Relaxed structures from a DFT study of the (11-26)[1-100] symmetric tilt grain boundary in hcp Hf

They can include metastable forms and reference structures, such as a clean host or a free molecule. Learned potentials proposed many of the starting structures, and made any amorphous part.

One form of the boundary (Hf72), relaxed in r2SCAN:
72
Lattice="5.54 0 0 0 10.8416 0 0 0 27.1777" pbc="T T T"
Hf 1.86 2.217 0.573
Hf 0.91 7.638 0.573
Hf 4.571 3.674 1.532
Hf 3.739 9.095 1.532
Hf 1.87 5.05 2.025
Hf 0.9 10.471 2.025
Hf 3.787 1.045 3.054
Hf 4.523 6.466 3.054
Hf 0.972 2.54 3.421
Hf 1.798 7.961 3.421
Hf 3.686 3.828 4.84
Hf 0.998 5.2 4.84
Hf 4.624 9.248 4.84
Hf 1.772 10.62 4.84
Hf 0.972 2.54 6.259
Hf 1.798 7.961 6.259
Hf 3.787 1.045 6.626
Hf 4.523 6.466 6.626
Hf 1.87 5.05 7.655
Hf 0.9 10.471 7.655
Hf 4.571 3.674 8.149
Hf 3.739 9.095 8.149
Hf 1.86 2.217 9.107
Hf 0.91 7.638 9.107
Hf 4.603 0.843 9.707
Hf 3.707 6.264 9.707
Hf 0.922 4.822 10.592
Hf 1.848 10.243 10.592
Hf 3.703 3.432 11.203
Hf 4.607 8.853 11.203
Hf 0.933 1.989 12.066
Hf 1.837 7.41 12.066
Hf 3.692 0.599 12.677
Hf 4.618 6.019 12.677
Hf 1.833 4.578 13.563
Hf 0.937 9.999 13.563
Hf 4.63 3.204 14.162
Hf 3.68 8.625 14.162
Hf 1.801 1.747 15.121
Hf 0.969 7.168 15.121
Hf 4.64 0.371 15.614
Hf 3.67 5.792 15.614
Hf 1.017 4.376 16.643
Hf 1.753 9.796 16.643
Hf 3.742 2.88 17.01
Hf 4.568 8.301 17.01
Hf 3.768 0.221 18.429
Hf 0.916 1.593 18.429
Hf 4.542 5.642 18.429
Hf 1.854 7.014 18.429
Hf 3.742 2.88 19.848
Hf 4.568 8.301 19.848
Hf 1.017 4.376 20.215
Hf 1.753 9.796 20.215
Hf 4.64 0.371 21.244
Hf 3.67 5.792 21.244
Hf 1.801 1.747 21.737
Hf 0.969 7.168 21.737
Hf 4.63 3.204 22.696
Hf 3.68 8.625 22.696
Hf 1.833 4.578 23.295
Hf 0.937 9.999 23.295
Hf 3.692 0.599 24.181
Hf 4.618 6.019 24.181
Hf 0.933 1.989 24.792
Hf 1.837 7.41 24.792
Hf 3.703 3.432 25.655
Hf 4.607 8.853 25.655
Hf 0.922 4.822 26.266
Hf 1.848 10.243 26.266
Hf 4.603 0.843 27.151
Hf 3.707 6.264 27.151

One form of the boundary (Hf68), relaxed in r2SCAN:
68
Lattice="5.54 0 0 0 10.8416 0 0 0 25.689" pbc="T T T"
Hf 5.075 4.124 0.045
Hf 0.465 9.544 0.045
Hf 3.204 0.133 0.847
Hf 2.336 5.554 0.847
Hf 0.478 1.529 1.52
Hf 5.062 6.949 1.52
Hf 3.187 2.97 2.416
Hf 2.353 8.391 2.416
Hf 0.492 4.358 2.952
Hf 5.048 9.778 2.952
Hf 2.404 0.356 3.952
Hf 3.136 5.777 3.952
Hf 5.12 1.86 4.345
Hf 0.419 7.281 4.345
Hf 2.317 3.139 5.755
Hf 5.166 4.53 5.755
Hf 3.223 8.559 5.755
Hf 0.374 9.951 5.755
Hf 5.12 1.86 7.166
Hf 0.419 7.281 7.166
Hf 2.404 0.356 7.558
Hf 3.136 5.777 7.558
Hf 0.492 4.358 8.558
Hf 5.048 9.778 8.558
Hf 3.187 2.97 9.095
Hf 2.353 8.391 9.095
Hf 0.478 1.529 9.991
Hf 5.062 6.949 9.991
Hf 3.204 0.133 10.664
Hf 2.336 5.554 10.664
Hf 5.075 4.124 11.465
Hf 0.465 9.544 11.465
Hf 2.321 2.71 12.178
Hf 3.219 8.131 12.178
Hf 5.075 1.297 12.89
Hf 0.465 6.718 12.89
Hf 3.204 5.288 13.691
Hf 2.336 10.709 13.691
Hf 0.478 3.892 14.364
Hf 5.062 9.313 14.364
Hf 3.187 2.451 15.26
Hf 2.353 7.872 15.26
Hf 0.492 1.063 15.797
Hf 5.048 6.484 15.797
Hf 2.404 5.065 16.797
Hf 3.136 10.485 16.797
Hf 5.12 3.56 17.189
Hf 0.419 8.981 17.189
Hf 5.166 0.891 18.6
Hf 2.317 2.282 18.6
Hf 0.374 6.311 18.6
Hf 3.223 7.703 18.6
Hf 5.12 3.56 20.01
Hf 0.419 8.981 20.01
Hf 2.404 5.065 20.403
Hf 3.136 10.485 20.403
Hf 0.492 1.063 21.403
Hf 5.048 6.484 21.403
Hf 3.187 2.451 21.939
Hf 2.353 7.872 21.939
Hf 0.478 3.892 22.835
Hf 5.062 9.313 22.835
Hf 3.204 5.288 23.508
Hf 2.336 10.709 23.508
Hf 5.075 1.297 24.31
Hf 0.465 6.718 24.31
Hf 2.321 2.71 25.022
Hf 3.219 8.131 25.022

The cleaved cell (Hf72), relaxed in r2SCAN:
72
Lattice="5.54 0 0 0 10.8416 0 0 0 40.1777" pbc="T T F"
Hf 0.925 5.294 7.156
Hf 1.848 10.715 7.156
Hf 3.671 3.899 7.777
Hf 4.643 9.32 7.777
Hf 0.946 2.535 8.51
Hf 1.827 7.956 8.51
Hf 3.688 1.044 9.14
Hf 4.625 6.465 9.14
Hf 1.886 5.072 9.933
Hf 0.887 10.493 9.933
Hf 4.615 3.595 10.622
Hf 3.698 9.016 10.622
Hf 1.86 2.254 11.465
Hf 0.913 7.675 11.465
Hf 4.605 0.839 12.178
Hf 3.708 6.26 12.178
Hf 0.932 4.846 12.954
Hf 1.841 10.266 12.954
Hf 3.712 3.422 13.631
Hf 4.601 8.843 13.631
Hf 0.93 1.992 14.446
Hf 1.843 7.413 14.446
Hf 3.686 0.6 15.095
Hf 4.627 6.02 15.095
Hf 1.829 4.587 15.952
Hf 0.944 10.008 15.952
Hf 4.635 3.205 16.593
Hf 3.678 8.626 16.593
Hf 1.801 1.753 17.521
Hf 0.972 7.174 17.521
Hf 4.647 0.371 18.027
Hf 3.667 5.792 18.027
Hf 1.017 4.374 19.039
Hf 1.756 9.795 19.039
Hf 3.738 2.875 19.425
Hf 4.575 8.296 19.425
Hf 3.771 0.211 20.841
Hf 0.918 1.586 20.83
Hf 4.542 5.632 20.841
Hf 1.855 7.006 20.83
Hf 3.743 2.87 22.257
Hf 4.57 8.29 22.257
Hf 1.024 4.372 22.626
Hf 1.749 9.792 22.626
Hf 4.65 0.367 23.645
Hf 3.663 5.788 23.645
Hf 1.803 1.747 24.157
Hf 0.97 7.167 24.157
Hf 4.635 3.194 25.102
Hf 3.678 8.615 25.102
Hf 1.824 4.575 25.726
Hf 0.949 9.996 25.726
Hf 3.702 0.598 26.588
Hf 4.611 6.019 26.588
Hf 0.933 2.002 27.217
Hf 1.84 7.423 27.217
Hf 3.717 3.431 28.011
Hf 4.597 8.852 28.011
Hf 0.921 4.847 28.712
Hf 1.852 10.268 28.712
Hf 4.621 0.77 29.575
Hf 3.692 6.191 29.575
Hf 1.89 2.234 30.244
Hf 0.883 7.655 30.244
Hf 4.621 3.637 31.047
Hf 3.692 9.057 31.047
Hf 1.826 5.123 31.682
Hf 0.947 10.544 31.682
Hf 3.67 1.071 32.414
Hf 4.643 6.491 32.414
Hf 0.924 2.462 33.022
Hf 1.849 7.883 33.022

The cleaved cell (Hf72, net moment 1.4 μB), relaxed in r2SCAN:
72
Lattice="5.54 0 0 0 10.8416 0 0 0 40.1777" pbc="T T F"
Hf 0.933 5.238 6.438
Hf 3.67 3.994 7.147
Hf 0.94 2.575 7.766
Hf 1.865 7.786 7.821
Hf 3.669 1.099 8.426
Hf 4.736 6.525 8.45
Hf 1.846 5.107 9.244
Hf 0.954 10.49 9.274
Hf 4.638 3.577 9.92
Hf 3.63 9.053 9.878
Hf 1.883 2.197 10.637
Hf 0.917 7.72 10.718
Hf 4.619 0.762 11.32
Hf 3.726 6.247 11.424
Hf 0.935 4.832 12.234
Hf 1.852 10.276 12.208
Hf 3.695 3.425 12.919
Hf 4.582 8.846 12.884
Hf 0.931 2.008 13.701
Hf 1.849 7.4 13.7
Hf 3.711 0.603 14.348
Hf 4.627 6.022 14.348
Hf 1.829 4.578 15.203
Hf 0.944 9.993 15.204
Hf 4.636 3.191 15.827
Hf 3.678 8.629 15.833
Hf 1.809 1.743 16.772
Hf 0.979 7.173 16.771
Hf 4.651 0.37 17.285
Hf 3.673 5.789 17.278
Hf 1.025 4.371 18.293
Hf 1.757 9.793 18.297
Hf 3.743 2.878 18.676
Hf 4.575 8.294 18.671
Hf 3.767 0.215 20.094
Hf 0.919 1.588 20.073
Hf 4.547 5.636 20.084
Hf 1.854 7.009 20.104
Hf 3.738 2.873 21.506
Hf 4.57 8.299 21.502
Hf 1.016 4.372 21.88
Hf 1.748 9.792 21.884
Hf 4.64 0.368 22.9
Hf 3.662 5.79 22.893
Hf 1.794 1.752 23.407
Hf 0.965 7.163 23.406
Hf 4.636 3.208 24.344
Hf 3.677 8.612 24.351
Hf 1.83 4.572 24.974
Hf 0.945 9.998 24.975
Hf 3.686 0.601 25.83
Hf 4.603 6.023 25.829
Hf 0.924 1.98 26.478
Hf 1.842 7.429 26.476
Hf 3.732 3.425 27.293
Hf 4.618 8.846 27.258
Hf 1.839 10.253 27.944
Hf 0.921 4.856 27.969
Hf 4.587 0.826 28.753
Hf 3.695 6.182 28.858
Hf 1.856 2.3 29.46
Hf 0.89 7.618 29.541
Hf 4.684 3.632 30.299
Hf 3.675 8.998 30.257
Hf 1.819 5.069 30.903
Hf 0.927 10.527 30.933
Hf 3.577 1.104 31.727
Hf 4.644 6.52 31.751
Hf 0.909 2.365 32.357
Hf 1.833 7.996 32.411
Hf 4.643 9.414 33.03
Hf 1.84 10.659 33.74
